{"formula": "Cs2SrCd2O4", "sg": "C2/m", "xc": "r2SCAN shifted to the HSE06 gap", "direct absorption edge (α = 1 μm⁻¹) [eV]": 2.97, "theoretical E_onset − E_g [eV]": 0.15, "direct absorption edge (α = 10 μm⁻¹) [eV]": 3.99, "absorption coefficient at 589 nm from direct transitions [per μm]": 0.00, "ideal solar cell efficiency for a 0.5 μm thick absorber with direct absorption only [%]": 5.0}
{"formula": "Ac2OTe2", "sg": "Ibam", "xc": "r2SCAN+rVV10", "enthalpy of formation [eV per atom]": -2.6}
{"formula": "InIrO6Sr2", "sg": "C2/m", "xc": "r2SCAN", "electron effective mass for density of states calculations [m_0]": 6.6, "N_C (300 K) [cm⁻³]": 4.2e+20, "separation between the lowest conduction band and the next one of the same spin [eV]": 0.00, "hole mass [m_0]": 5.0, "m_dh* [m_0]": 5.6, "N_v at room temperature [cm⁻³]": 3.3e+20}
{"formula": "LiPd2Sc", "sg": "P4/mmm", "xc": "r2SCAN", "ρλ product along the least favorable axis [×10⁻¹⁶ Ω m²]": 16.4}